Computed values

the RPA on the spins' coupling (on r²SCAN+U's orbitals) gives monoclinic Mn ferrite (space group Pm) a RPA energy difference ΔE = E(AFM) − E(FM) of -181 meV per magnetic atom.

the RPA on the spins' coupling (on r²SCAN+U's orbitals) gives lammerite (cupric arsenate) a RPA energy difference ΔE = E(AFM) − E(FM) of -7 meV per magnetic atom.

the RPA on the spins' coupling (on r²SCAN+U's orbitals) gives orthorhombic KLaO6Tc2 (space group Cmmm) a RPA energy difference ΔE = E(AFM) − E(FM) of -356 meV per magnetic atom.

the RPA on the spins' coupling (on r²SCAN+U's orbitals) gives Re(NH3)2O(OH)2·2H2O (space group C2) a RPA energy difference ΔE = E(AFM) − E(FM) of -569 meV per magnetic atom and a RPA cation–anion–cation exchange constant of -284.6 meV.

the RPA on the spins' coupling (on r²SCAN+U's orbitals) predicts that cubic MgMo2O4 (space group Fd-3m) has a RPA energy difference ΔE = E(AFM) − E(FM) of -328 meV per magnetic atom.

the RPA on the spins' coupling (on r²SCAN+U's orbitals) predicts that monoclinic CaNaO6OsSi (space group P21) has a RPA energy difference ΔE = E(AFM) − E(FM) of -69 meV per magnetic atom.

the RPA on the spins' coupling (on r²SCAN+U's orbitals) gives rhombohedral Cs2Na2O11P2Tc2 (space group R32) a RPA energy difference ΔE = E(AFM) − E(FM) of -441 meV per magnetic atom and a RPA cation–anion–cation exchange constant of -147.2 meV.

the RPA on the spins' coupling (on r²SCAN+U's orbitals) predicts that triclinic Mo2O15P4Pb2 (space group P-1) has a RPA energy difference ΔE = E(AFM) − E(FM) of -139 meV per magnetic atom and a RPA cation–anion–cation exchange constant of -139.0 meV.

the RPA on the spins' coupling (on r²SCAN+U's orbitals) gives monoclinic Cl3FeOZn (space group P21) a RPA energy difference ΔE = E(AFM) − E(FM) of -193 meV per magnetic atom.

the RPA on the spins' coupling (on r²SCAN+U's orbitals) gives rhombohedral manganese(II) metasilicate (space group R-3) a RPA energy difference ΔE = E(AFM) − E(FM) of -65 meV per magnetic atom.

the RPA on the spins' coupling (on r²SCAN+U's orbitals) gives tetragonal Mn2SiTe4 (space group I-4) a RPA energy difference ΔE = E(AFM) − E(FM) of -34 meV per magnetic atom and a RPA cation–anion–cation exchange constant of -8.5 meV.

the RPA on the spins' coupling (on r²SCAN+U's orbitals) predicts that monoclinic CrF10Sb (space group P21/c) (remark: too small to rank the orders) has a RPA energy difference ΔE = E(AFM) − E(FM) of 0.0 meV per magnetic atom and a ΔE_RPA = E(FM) − E(lowest antiparallel order) of 0.0 meV per magnetic atom.